Computed values

Compound & Symmetry & System & Method & Remark & Result \\
\hline
trigonal Se & - & manganese on a lattice site, 11.1% Mn doping & DFT-LDA & - & total spin moment m_s of the cell 3 μB; max. atomic spin moment m_s 2.804 μB \\
ordered Sc3Ga0.25Al0.75 & P4/mmm, no. 123 & neutral scandium vacancy (site 5 of 5), 32 atoms/cell & DFT (PBEsol) & - & density of electronic states g(E) within roughly 0.4 eV on either side of the Fermi level 1.248 states/eV per atom \\
Ba2Y2Ge2O & I4/mmm, no. 139 & (100)-oriented surface, film thickness 4.6 Å & HSE06 hybrid DFT & doubtful: it includes the strain energy of another functional's geometry & surface energy 0.77 J m⁻² \\
yttrium selenide (Y3Se2) & P-3m1, no. 164 & chlorine-on-selenium substitution, 1 out of 14 & DFT (PBEsol) & - & ΔE_sub 0.84 eV \\
intermetallic MnFe2Ni3 & P4/nmm, no. 129 & - & r2SCAN meta-GGA & doubtful: it relaxed to a cell whose proportions differ from the given one's by over 8% & density of electronic states g(E) within roughly 0.4 eV on either side of the Fermi level 0.647 states/eV per atom; spin polarization P close to the Fermi level -55.51 %; max. atomic spin moment m_s 3.653 μB \\
intermetallic YAu3 & Pmmn, no. 59 & - & r²SCAN+SOC & - & density of electronic states g(E) within roughly 0.4 eV on either side of the Fermi level 0.346 states/eV per atom \\
AlB3N2P2 & Cm & - & r²SCAN+D3(BJ) & - & threshold energy for strong absorption (10 per micrometer) 2.678 eV; reflectance (589 nm) 24.45 %; real part of the complex refractive index at 589 nm 2.957; optical constant k at λ = 589 nm 0.001; real part of the complex refractive index at 193 nm 2.619; optical constant k at λ = 193 nm 1.523 \\
tantalum nickel silicide (TaNiSi) & P-62m, no. 189 & neutral tantalum vacancy, supercell size: 27 atoms, reference: pure elements & DFT (PBEsol) & - & formation energy 1.53 eV \\
La2PdAl6 & P-3m1 & (10-10) surface, 15.7 Å film & HISS & - & density of electronic states g(E) within roughly 0.2 eV on either side of the Fermi level 0.439 states/eV per atom \\
RbKMg2BiSb & Imm2, no. 44 & - & PBEsol0 & doubtful: it includes the strain energy of another functional's geometry & mixing energy relative to RbKMg2Bi2 and RbKMg2Sb2 in the P4mm structure 1.062 meV/atom \\
Sr2InSn & Fm-3m & neutral Sn vacancy, 32-atom cell & DFT (PBEsol) & - & density of electronic states g(E) within roughly 0.4 eV on either side of the Fermi level 0.620 states/eV per atom \\
ordered Sn0.5Ge0.5Te & R3m, no. 160 & - & r²SCAN+rVV10 & doubtful: the gap is so narrow that the bands may be crossed or inverted & calculated minimum vertical band gap 1.139 eV \\